According to HISS, W on In's site near the interface of amorphous Al2O3 on amorphous In3GaZn2O8 (0.3 Å into the amorphous In3GaZn2O8 from interface 1) (remark: one site in one model; shallow levels aren't counted) has an only stable charge state within the gap of amorphous In3GaZn2O8 of 3 e.